| Formula | Case | Theory | Remark | (+1/0) charge transition level above the VBM of 4H-SiC [eV] |
|---|---|---|---|---|
| Si dangling bond (backed by three C) with added SH near the interface of SiO2 on the polar faces of 4H-SiC | 0.8 Å inside 4H-SiC from interface 1, SiO₂/4H-SiC on the (0001) Si face | HSE06 | one site in one model; a lower structure may be missing; the passivant also bonds to other atoms; this method missed its lab check | 0.20 |